DFT results

Task: estimate the harmonic transition-state theory on rev-vdW-DF2 result for the reaction Al(C2H5)2(Cp)* → Al(C2H5)2* + (Cp)* on Al-terminated RuAl(100) (remark: this method missed its lab check on barriers; an adsorbate's ring lies on the surface, and has nearly left its metal).
Answer: log10 of the forward rate constant in s⁻¹ (200 °C) 8.5, log10 of the forward rate constant in s⁻¹ (300 °C) 9.4 and log10 of the forward rate constant in s⁻¹ (400 °C) 10.0

Q: What does harmonic transition-state theory on RPBE//rev-vdW-DF2 give for dissociation of adsorbed CH₃CH(CH₃)NC(CH₃)NC(CH₃)CH₃ into CH₃CH(CH₂)NC(CH₃)NC(CH₃)CH₃* and H* on Al-terminated NiAl(100)?
A: The log10 of the forward rate constant in s⁻¹ (200 °C) is -1.3, the log10 of the forward rate constant in s⁻¹ (300 °C) is 1.0, the log10 of the forward rate constant in s⁻¹ (400 °C) is 2.6, the log10 of the backward rate constant in s⁻¹ (300 °C, per site at unit coverages) is -2.1 and the log10 of the reaction probability per collision from the gas (300 °C) is -4.2.

Q: What does harmonic transition-state theory on r2SCAN+rVV10//rev-vdW-DF2 give for the reaction Mo((CH3)3CN)(N(CH3)2)* → Mo((CH3)3CN)* + N(CH3)2* on Mo/Si-terminated tetragonal MoSi2(110) (remark: the same calculation in rev-vdW-DF2 missed its lab check on barriers)?
A: The log10 of the forward rate constant in s⁻¹ (200 °C) is -4.0, the log10 of the forward rate constant in s⁻¹ (300 °C) is -1.1, the log10 of the forward rate constant in s⁻¹ (400 °C) is 1.0 and the log10 of the backward rate constant in s⁻¹ (300 °C, per site at unit coverages) is 8.7.

Task: estimate the harmonic transition-state theory on RPBE//rev-vdW-DF2 result for the surface reaction NH₃* → NH₂* + H* on the (0001) face of ruthenium at an initial methylcyclopentadienyl (MeCp) coverage of 1.9 nm⁻² (1.59 nm² cell).
Answer: log10 of the forward rate constant in s⁻¹ (200 °C) 2.8, log10 of the forward rate constant in s⁻¹ (300 °C) 4.5, log10 of the forward rate constant in s⁻¹ (400 °C) 5.8 and log10 of the backward rate constant in s⁻¹ (300 °C, per site at unit coverages) 3.2

Task: estimate the harmonic transition-state theory on optB88-vdW//rev-vdW-DF2 result for the reaction AlH(dmap)* → AlH* + dmap* on Al/Cu-terminated η2-CuAl(001) (axes b < c < a) (dmap: 1-dimethylamino-2-propoxide) (remark: the same calculation in rev-vdW-DF2 missed its lab check on barriers).
Answer: log10 of the forward rate constant in s⁻¹ (200 °C) 0.9, log10 of the forward rate constant in s⁻¹ (300 °C) 3.0, log10 of the forward rate constant in s⁻¹ (400 °C) 4.5 and log10 of the backward rate constant in s⁻¹ (300 °C, per site at unit coverages) 5.5

Task: estimate the harmonic transition-state theory on rev-vdW-DF2 result for the reaction Hf(cyclo[CCHCHCHCH])Cp(NH)Cl* → Hf(cyclo[CCHCHCHCH])(NH)Cl* + (Cp)* on Hf/N-terminated HfN(100) (remark: this method missed its lab check on barriers).
Answer: log10 of the forward rate constant in s⁻¹ (200 °C) -2.1, log10 of the forward rate constant in s⁻¹ (300 °C) 0.5, log10 of the forward rate constant in s⁻¹ (400 °C) 2.4 and log10 of the backward rate constant in s⁻¹ (300 °C, per site at unit coverages) -3.4

Q: What does harmonic transition-state theory on rev-vdW-DF2 give for the reaction EtCpH* → (EtCp)* + H* on Si-terminated NiSi2(111) precovered with 13.0 Si per nm² (1.15 nm² cell, EtCpH: 1-ethylcyclopentadiene) (remark: this method missed its lab check on clean surfaces' barriers; the surface itself rearranges; the barrier may be too high, as the path starts above the reactants' lowest state)?
A: The log10 of the forward rate constant in s⁻¹ (200 °C) is 0.8, the log10 of the forward rate constant in s⁻¹ (300 °C) is 3.2 and the log10 of the forward rate constant in s⁻¹ (400 °C) is 4.9.

Q: What does harmonic transition-state theory on r2SCAN+rVV10//rev-vdW-DF2 give for dissociation of adsorbed O₂ into 2 adsorbed O on Rh(111) precovered with 1.9 MeCp per nm² (1.57 nm² cell) (remark: the same calculation in rev-vdW-DF2 missed its lab check on clean surfaces' barriers; the slab's lower magnetic state isn't used)?
A: The log10 of the forward rate constant in s⁻¹ (200 °C) is 11.8, the log10 of the forward rate constant in s⁻¹ (300 °C) is 12.0, the log10 of the forward rate constant in s⁻¹ (400 °C) is 12.2 and the log10 of the backward rate constant in s⁻¹ (300 °C, per site at unit coverages) is -10.7.

Task: estimate the harmonic transition-state theory on RPBE//rev-vdW-DF2 result for the reaction Co(acac)2* + H* → Co(acac)* + Hacac* on Co/Si-terminated CoSi2(110) (Hacac: acetylacetone (enol), acac: acetylacetonate) (remark: a lower path, on which other bonds change too, may exist; only an estimate, as no saddle converged).
Answer: log10 of the forward rate constant in s⁻¹ (200 °C, per site at unit coverages) -6.9, log10 of the forward rate constant in s⁻¹ (300 °C, per site at unit coverages) -3.4, log10 of the forward rate constant in s⁻¹ (400 °C, per site at unit coverages) -0.9 and log10 of the backward rate constant in s⁻¹ (300 °C, per site at unit coverages) -10.6

Q: What does harmonic transition-state theory on rev-vdW-DF2 give for Ir(acac)2* + O* → Ir(acac)* + CH₃C(O)₂CHC(CH₃)O* on Ir(100) (acac: acetylacetonate) (remark: this method missed its lab check on barriers; the saddle is only one stage's, and another may be higher; the barrier may be too low, as DFT didn't follow the whole path; the barrier may be far too high, as the path may not begin at the reactant's lowest pose; DFT didn't follow the whole path; the saddle is mainly another motion than the bond's breaking)?
A: The log10 of the forward rate constant in s⁻¹ (200 °C, per site at unit coverages) is -1.6, the log10 of the forward rate constant in s⁻¹ (300 °C, per site at unit coverages) is 0.8, the log10 of the forward rate constant in s⁻¹ (400 °C, per site at unit coverages) is 2.6 and the log10 of the backward rate constant in s⁻¹ (300 °C, per site at unit coverages) is 2.6.

Task: estimate the harmonic transition-state theory on rev-vdW-DF2 result for Al(CH₃)Cl(ads) → Al(CH₃)(ads) + Cl(ads) on the Ni(111) surface (remark: this method missed its lab check on barriers; the saddle is mainly another motion than the bond's breaking).
Answer: log10 of the forward rate constant in s⁻¹ (200 °C) 11.6, log10 of the forward rate constant in s⁻¹ (300 °C) 11.7, log10 of the forward rate constant in s⁻¹ (400 °C) 11.8 and log10 of the backward rate constant in s⁻¹ (300 °C, per site at unit coverages) 10.1

Task: estimate the harmonic transition-state theory on r2SCAN+rVV10//rev-vdW-DF2 result for the reaction cyclo[C(CH3)(Si)CHCHCHCH]* → (MeCp)* + Si* on Si-terminated HfSi(210) (axes b < c < a) (remark: the same calculation in rev-vdW-DF2 missed its lab check on barriers; the barrier may be too low, as DFT didn't follow the whole path).
Answer: log10 of the forward rate constant in s⁻¹ (200 °C) 10.2, log10 of the forward rate constant in s⁻¹ (300 °C) 10.7, log10 of the forward rate constant in s⁻¹ (400 °C) 11.1 and log10 of the backward rate constant in s⁻¹ (300 °C, per site at unit coverages) 2.3

Q: What does harmonic transition-state theory on optB88-vdW//rev-vdW-DF2 give for the dissociation of adsorbed SiH₂Cl₂ into adsorbed SiHCl₂ and adsorbed H on the Si-terminated (011) surface of MnP-type RhSi (b < a < c setting) precovered with 8.8 Cl per nm² (1.58 nm² cell) (remark: the same calculation in rev-vdW-DF2 missed its lab check on clean surfaces' barriers)?
A: The log10 of the forward rate constant in s⁻¹ (200 °C) is 1.5, the log10 of the forward rate constant in s⁻¹ (300 °C) is 3.2, the log10 of the forward rate constant in s⁻¹ (400 °C) is 4.4 and the log10 of the reaction probability per collision from the gas (300 °C, if the layer doesn't block it) is -9.3.

Task: estimate the harmonic transition-state theory on rev-vdW-DF2 result for the reaction cyclo[CH2CH2CH2CHCH]* → cyclo[CH2CH2CHCHCH]* + H* on Al-terminated Ni2Al3(10-11) (remark: this method missed its lab check on barriers).
Answer: log10 of the forward rate constant in s⁻¹ (200 °C) 4.0, log10 of the forward rate constant in s⁻¹ (300 °C) 5.6, log10 of the forward rate constant in s⁻¹ (400 °C) 6.7, log10 of the backward rate constant in s⁻¹ (300 °C, per site at unit coverages) 4.4 and log10 of the reaction probability per collision from the gas (300 °C) 0.0

Q: What does harmonic transition-state theory on RPBE//rev-vdW-DF2 give for the dissociation of adsorbed SiH₃N(CH₃)₂ into adsorbed SiH₂N(CH₃)₂ and adsorbed H on the Si-terminated (011) surface of IrSi (b < a < c setting) precovered with 19.1 Ir per nm² (1.57 nm² cell) (remark: it may split as it lands; the saddle is mainly another motion than the bond's breaking; may be too fast, as any rise to the separated fragments isn't counted)?
A: The log10 of the forward rate constant in s⁻¹ (200 °C) is 11.2, the log10 of the forward rate constant in s⁻¹ (300 °C) is 11.4 and the log10 of the forward rate constant in s⁻¹ (400 °C) is 11.5.

Task: estimate the harmonic transition-state theory on RPBE//rev-vdW-DF2 result for the reaction AlH3(N(CH3)3)* → AlH3* + N(CH3)3* on Al-terminated γ-TiAl(110) precovered with 8.8 CH3 per nm² (1.37 nm² cell) (remark: the surface itself rearranges; the layer rearranges into a lower form than its reference; it may split as it lands; counts from the reactant's rearranged layer; the search may have missed a lower arrangement of the layer; may include a further rebuilding of the surface; the layer is metastable; only an estimate, as no saddle converged; may be too fast, as any rise to the separated fragments isn't counted).
Answer: log10 of the forward rate constant in s⁻¹ (200 °C) 13.0, log10 of the forward rate constant in s⁻¹ (300 °C) 13.1 and log10 of the forward rate constant in s⁻¹ (400 °C) 13.1

Task: estimate the harmonic transition-state theory on RPBE//rev-vdW-DF2 result for the dissociation of adsorbed SiHCl₃ into adsorbed SiHCl₂ and Cl on the Nb-covered, Si-terminated NbSi₂(10-12) surface (16.9 Nb nm⁻²) (1.53 nm² cell) (remark: the surface itself rearranges; the layer rearranges into a lower form than its reference; an adsorbed state may be short-lived; it may split as it lands; counts from the reactant's rearranged layer; the layer is metastable; the path may rise further; only an estimate, as no saddle converged; may be too fast, as any rise to the separated fragments isn't counted; a reactant or product has no intact minimum).
Answer: log10 of the forward rate constant in s⁻¹ (200 °C) 8.0, log10 of the forward rate constant in s⁻¹ (300 °C) 8.7 and log10 of the forward rate constant in s⁻¹ (400 °C) 9.2

Task: estimate the harmonic transition-state theory on rev-vdW-DF2 result for the dissociation of adsorbed SiH₂Cl₂ into adsorbed SiH₂Cl and Cl on the F-covered, Si-terminated Mo₃Si(110) surface (14.8 F nm⁻²) (1.35 nm² cell) (remark: this method missed its lab check on clean surfaces' barriers; the surface itself rearranges; the layer rearranges into a lower form than its reference; it may split as it lands; the layer has a lower arrangement that the search missed; counts from the reactant's rearranged layer; the top may be too high, as its layer is in a higher form than the reactant's; may include a further rebuilding of the surface).
Answer: log10 of the forward rate constant in s⁻¹ (200 °C) -13.1, log10 of the forward rate constant in s⁻¹ (300 °C) -8.8 and log10 of the forward rate constant in s⁻¹ (400 °C) -5.8

Task: estimate the harmonic transition-state theory on rev-vdW-DF2 result for the loss of one I atom from adsorbed MoO₂I₂ to the Mo(110) surface, leaving MoO₂I* and I*, at a hydrogen precoverage of 10.7 atoms per nm² (1.12 nm² cell) (remark: this method missed its lab check on clean surfaces' barriers; it may split as it lands; may be too fast, as any rise to the separated fragments isn't counted).
Answer: log10 of the forward rate constant in s⁻¹ (200 °C) 11.3, log10 of the forward rate constant in s⁻¹ (300 °C) 11.5 and log10 of the forward rate constant in s⁻¹ (400 °C) 11.6

Task: estimate the harmonic transition-state theory on rev-vdW-DF2 result for *CH₂NH₂ → *CHNH₂ + *H on the Si/Ti-terminated Ti₅Si₃(0001) facet (remark: this method missed its lab check on barriers; the program warned about an electronic state; the barrier may be too low, as DFT didn't follow the whole path).
Answer: log10 of the forward rate constant in s⁻¹ (200 °C) 4.6, log10 of the forward rate constant in s⁻¹ (300 °C) 6.2, log10 of the forward rate constant in s⁻¹ (400 °C) 7.3 and log10 of the backward rate constant in s⁻¹ (300 °C, per site at unit coverages) -1.2

Task: estimate the harmonic transition-state theory on optB88-vdW//rev-vdW-DF2 result for the reaction CHC* → CH* + C* on Al/Cu-terminated θ-CuAl₂(101) (remark: the same calculation in rev-vdW-DF2 missed its lab check on barriers; the saddle has no imaginary mode on a rigid slab; the surface itself rearranges).
Answer: log10 of the forward rate constant in s⁻¹ (200 °C) 1.4, log10 of the forward rate constant in s⁻¹ (300 °C) 3.4 and log10 of the forward rate constant in s⁻¹ (400 °C) 4.9

Q: What does harmonic transition-state theory on RPBE//rev-vdW-DF2 give for dissociation of adsorbed Zr(CH₃CH(CH₂)CH₃)Cl₃ into adsorbed ZrCl₃ and adsorbed CH₃CH(CH₂)CH₃ on Al-terminated D023-ZrAl₃(110)?
A: The log10 of the forward rate constant in s⁻¹ (200 °C) is 10.1, the log10 of the forward rate constant in s⁻¹ (300 °C) is 10.8, the log10 of the forward rate constant in s⁻¹ (400 °C) is 11.3 and the log10 of the backward rate constant in s⁻¹ (300 °C, per site at unit coverages) is 9.9.

Q: What does harmonic transition-state theory on optB88-vdW//rev-vdW-DF2 give for the reaction CH3* → CH2* + H* on Si-terminated tetragonal WSi2(112) precovered with 4.8 CH3 per nm² (1.24 nm² cell) (remark: the same calculation in rev-vdW-DF2 missed its lab check on clean surfaces' barriers; the surface itself rearranges)?
A: The log10 of the forward rate constant in s⁻¹ (200 °C) is 8.1, the log10 of the forward rate constant in s⁻¹ (300 °C) is 8.9, the log10 of the forward rate constant in s⁻¹ (400 °C) is 9.5 and the log10 of the backward rate constant in s⁻¹ (300 °C, per site at unit coverages) is 6.1.

Q: What does harmonic transition-state theory on r2SCAN+rVV10//rev-vdW-DF2 give for the reaction CHCCHCHO* → CHCHCCH* + O* on Pt(111) (remark: the same calculation in rev-vdW-DF2 missed its lab check on barriers)?
A: The log10 of the forward rate constant in s⁻¹ (200 °C) is -5.4, the log10 of the forward rate constant in s⁻¹ (300 °C) is -2.3, the log10 of the forward rate constant in s⁻¹ (400 °C) is 0.0 and the log10 of the backward rate constant in s⁻¹ (300 °C, per site at unit coverages) is 0.8.